Computed values

## Mn-decorated Σ13 [001](320) symmetrical tilt boundary in fcc copper, replacing Cu, 1.45 solute atoms per nm²
PBEsol results
Mn solute magnetic moment: 3.83 μ_B

## a-InGaZnO (In:Ga:Zn = 2:3:1), In atom (bonded to 6 O; 3.90 Å from the defect) at interstitial H (charge -1; as H on metal; nearest metals In at 1.8 Å, In at 2.1 Å, Ga at 2.9 Å, In at 3.0 Å and Ga at 3.4 Å)
r²SCAN results
remark: such values missed their lab check, which had only other elements; a learned potential made the glass; usually not the lowest form at this charge; the sign means little, as η is near 1
¹¹⁵In NQCC (C_Q): -231 MHz
EFG tensor asymmetry: 0.98

## Si0.5Ge0.5(100)-(2×1):H (one H bonded to each dimer atom), band of the Si-H stretch of SiH bonded to three Ge (one mode per cell) at the reacting site after the step Si-H* + Hf(NMe2)4 → Si-Hf(NMe2)3* + HNMe2, 1.2 nm² supercell
PBEsol results
remark: one random arrangement of the alloy; the product may have lower forms
harmonic wavenumber: 2064 cm⁻¹

## Ti adatom on free-standing graphene with a hexavacancy (one six-membered ring missing) whose 6 rim atoms are replaced by N
rev-vdW-DF2 on r2SCAN+rVV10 geometries results
remark: the same calculation in r2SCAN+rVV10 missed its lab check
Eb at the lowest-energy site, relative to the free atom (positive = bound): 6.81 eV
ΔE at the most stable site, relative to an adatom on the defect-free sheet: -5.05 eV

## a-InGaZnO (In:Ga:Zn = 2:2:1), In atom (bonded to 5 O; 2.48 Å from the defect) at interstitial H (charge -1; as a hydroxyl; nearest metals In at 2.5 Å, Zn at 2.5 Å, In at 2.9 Å, Zn at 3.0 Å and In at 3.2 Å)
r²SCAN results
remark: such values missed their lab check, which had only other elements; a learned potential made the glass; metals trap two of the electrons, and in HSE06 such forms are almost never as stable as charge +1; includes a lasting rearrangement of the glass
¹¹⁵In NQCC (C_Q): 315 MHz
EFG tensor asymmetry: 0.25

## monoclinic hafnium oxide (space group P21/c, #14), Mn-for-Hf substitution, charge 0, spin 3/2, about C1 symmetry, nucleus: O with 1 Mn at 1.84 Å and 2 Hf at 2.09 to 2.15 Å, 1.84 Å from the atom with the most spin
HSE06 results
smallest-magnitude principal value of the ¹⁷O hyperfine tensor: -2.67 MHz
¹⁷O HFC principal value Aii (second largest in magnitude): -5.00 MHz
oxygen-17 hyperfine interaction tensor eigenvalue farthest from zero: 11.5 MHz
core correction A1c to the ¹⁷O Fermi-contact hyperfine coupling: -0.05 MHz

## ZB indium phosphide, interstitial Cr atom
HSE06 results
remark: a lower state may be missing; a further charge may be stable; this method missed its lab check
q_min (lowest stable charge state): 0.00 e

## amorphous InGaZnO4 of low density (5.53 g/cm³), O atom (bonded to 1 In and 2 Zn; 3.63 Å from the defect) at interstitial H (charge +1; as a hydroxyl; nearest metals In at 2.6 Å, Zn at 2.7 Å, In at 2.8 Å, Ga at 3.0 Å and In at 3.1 Å)
HSE06 on r2SCAN geometries results
remark: such values missed their lab check; a learned potential made the glass; the sign means little, as η is near 1
nuclear quadrupole coupling constant C_Q of ¹⁷O: -5.38 MHz

## bare RuAl(110), surface Ru atom (bonded to H, 6 Al and 4 Ru, and to Al of the adsorbate; 0.1 Å above the adsorbate-free surface's top heavy atom; one of 2 alike) beside intact adsorbed AlH3(NMe3), coverage 1.00 per nm²
PBEsol ΔSCF on r2SCAN+rVV10 geometries results
remark: its lab check passed, but had no case like this; partly dissociated, with a bond stretched by over 18%
ΔEB(Ru 3d5/2) relative to the substrate line: 0.26 eV

## clean Si(001)-2x1, Sb top layer, reaction Te (adatom) + Sb (top layer) → Te (top layer) + Sb (adatom) (incorporation of an adatom), surface cell area 2.36 nm²
HSE06-D3(BJ)//r2SCAN+rVV10 results
remark: not checked against measurements
ΔE_inc (negative if favourable): 0.72 eV

## the reaction PH2* → PH* + H* on Si-terminated CoSi2(111)
harmonic transition-state theory on rev-vdW-DF2 results
remark: this method missed its lab check on barriers; the barrier may be too low, as DFT didn't follow the whole path
log10 of the forward rate constant in s⁻¹ at 200 °C: 8.6
log10 of the forward rate constant in s⁻¹ at 300 °C: 9.4
log10 of the forward rate constant in s⁻¹ at 400 °C: 10.0
300 °C reverse rate constant per site at unit coverages, log10(k/s⁻¹): 7.1

## gaseous Co(NH2), name: amidocobalt
ωB97X-D3(BJ) results
net Hirshfeld charge on the Co atom: 0.22 e
Hirshfeld group charge q(NH2) of the amido ligand: -0.22 e
Hirshfeld spin on Co: 1.91
spin population of the amido fragment from Hirshfeld analysis: 0.09

## Si(CH3)(OH)2-NHSiH3(aq), prior to attack on the bond marked by the dash
B3LYP-D4/C-PCM results
distance between the central Si and the leaving N: 1.716 Å

## hydroxylated m-ZrO2(-111) with 4.5 bridging OH/nm², reaction O-H* + Hf(NMe2)4 → O-Hf(NMe2)3* + HNMe2 (Hf(NMe2)4 = tetrakis(dimethylamido)hafnium) at a full inhibitor layer of bis(dimethylamino)dimethylsilane (bound by SiMe2(NMe2)2 + H* → SiC4H12N* + C2H7N; 2.3 per nm²), less one molecule per cell,, 1.33 nm² surface unit cell
r2SCAN+rVV10 results
remark: not checked against measurements
ΔETS (vs. separated reactants): -1.53 eV
activation barrier relative to the adsorbed state: 0.46 eV
transition-state destabilization by the inhibitor (positive if raised), inhibited minus uninhibited surface at their respective best sites: 0.94 eV
ΔEr for forming the adsorbed products from the non-interacting reactants: -2.09 eV
ΔE, separated reactants → separated products: -2.54 eV

## TaIrSi (space group Pnma), r2SCAN structure, axes b < a < c
r2SCAN + spin-orbit coupling + Boltzmann transport with a constant mean free path results
remark: not checked against measurements
orbital MR (B ⊥ I, Bλ = 100 T nm, three-axis average): 1.7 %
orbital MR (B ⊥ I, Bλ = 1000 T nm, three-axis average): 70 %
ordinary (orbital) longitudinal magnetoresistance averaged over three axes at a field–mean-free-path product of 100 T nm: 0.52 %
ordinary (orbital) longitudinal magnetoresistance averaged over three axes at a field–mean-free-path product of 1000 T nm: 15 %

## gas-phase dissociative ionization e⁻ + MoO2EtCl → MoO2Et⁺ + Cl + 2 e⁻
ωB97M-V//ωB97X-D3(BJ) results
remark: not checked against measurements
Eth (thermochemical, 0 K): 12.49 eV

## the reaction Rh(C2H5)Cl2* + H* → RhCl2* + C2H6* on Rh(111)
optB88-vdW//rev-vdW-DF2 results
remark: this method puts whole depositions too far uphill
reaction energy relative to isolated adsorbed species, without coadsorbate interactions: -0.15 eV

## gaseous ethanethiol (EtSH), C atom (bonded to 2 H, C and S), one molecule in free space
r2SCAN+rVV10 results
bonded C–H distance: 1.09 Å
d_C-C: 1.52 Å
bonded C–S distance: 1.82 Å

## O vacancy near where Al2O3 meets the (0001) face of 4H-SiC, 4H-SiC(0001)/a-Al2O3, Si face, interface 1, 2.9 Å into a-Al2O3, site coordinated by 3 Al
r²SCAN results
remark: one site in one model; a metastable level in HSE06; includes a wider rearrangement of the stack; not converged with the cell's size; a lower structure may be missing; the same calculation in HSE06 missed its lab check
Fermi level above the 4H-SiC VBM at which charge states +2 and +1 have equal formation energy: 2.08 eV

## amorphous In-Ga oxide (In:Ga = 1:1), O atom (bonded to 3 In and 1 Ga at 1.84 to 2.23 Å), defect-free, quenched sample 3
r²SCAN results
remark: such values missed their lab check; a learned potential made the glass
nuclear quadrupole coupling constant C_Q of ¹⁷O: -2.52 MHz
EFG tensor asymmetry: 0.74

## β-silicon nitride, interstitial Ti atom, net magnetization 3 μB (q = +1), 2 μB (q = 0)
r²SCAN results
remark: one charge is never the lowest (negative U)
generalised configuration coordinate offset ΔQ between the +1 and 0 charge states: 1.10 amu^½ Å
maximum atomic displacement between charge states +1 and 0: 0.10 Å

## reaction MoH2Cp2* → MoH2(Cp)* + (Cp)* on Mo(110) precovered with 4.6 H per nm², 1.75 nm² surface supercell
harmonic transition-state theory on optB88-vdW//rev-vdW-DF2 results
remark: the same calculation in rev-vdW-DF2 missed its lab check on clean surfaces' barriers; may be too fast, as any rise to the separated fragments isn't counted
log10 of the forward rate constant in s⁻¹ at 200 °C: 10.4
log10 of the forward rate constant in s⁻¹ at 300 °C: 10.9
log10 of the forward rate constant in s⁻¹ at 400 °C: 11.2
log10(sr) at 300 °C, with sr the reactive sticking coefficient without blocking by the layer: 0.0

## Ir1 Sn1 Y1 (space group Pnma, #62), crystal structure from r2SCAN, cell edges b, a, c in order of increasing length
r2SCAN + spin-orbit coupling + Boltzmann transport with a constant mean free path results
remark: the same calculation in r2SCAN missed its lab check; so anisotropic that a polycrystal's value can lie far from the mean
nH(295 K) from the magnitude of the mean Hall coefficient: 4.80 ×10²² cm⁻³
Hall mobility at 295 K divided by the mean free path in nm: 0.675 cm²/Vs

## amorphous Ga-Zn oxide (Ga:Zn = 5:1), O atom (bonded to 2 Ga and 2 Zn; 2.83 Å from the defect) at an O vacancy holding one H (charge +1; as H on metal; the missing O was bonded to 3 Ga; nearest metals Ga at 2.0 Å, Ga at 2.4 Å, Ga at 2.5 Å, Ga at 3.1 Å and Zn at 3.5 Å)
r²SCAN results
remark: not checked against measurements; a learned potential made the glass; without the cell's charged background, about 0.2 eV higher per unit of positive charge; with the core hole its sign may differ
O 1s BE shift (initial state only) vs. mean O BE of the defect-free film: 0.32 eV
initial-state O 1s core-level shift (CLS) from the same atom's binding energy in the pristine structure: -0.15 eV